Simulation summary

- Au₆BaGe [R3̄m]: r2SCAN+D3(BJ)-ATM calculated bandgap energy 0.0 eV
- SrAg4 [I4/mmm], (100) surface, 6.4 Å film: DFT-HSE06 calculated bandgap energy 0.0 eV
- MoW₆Ta₅ [Immm]: SevenNet-0 (machine-learned potential) arithmetic mean of the Voigt and Reuss shear moduli 45.76 GPa, modulus of elasticity (Hill average) 129.7 GPa, Hill-averaged Poisson ratio 0.417, longitudinal sound velocity vl (polycrystalline) 4.329 km/s, polycrystalline transverse sound velocity 1.631 km/s, Debye temperature ΘD from the average sound velocity 214.6 K
- Sc3ZnAl3Ge2 [P-62m], (10-10) surface, 5.9 Å film: MACE-MPA-0 (machine-learned potential) surface formation energy 1.2 J/m²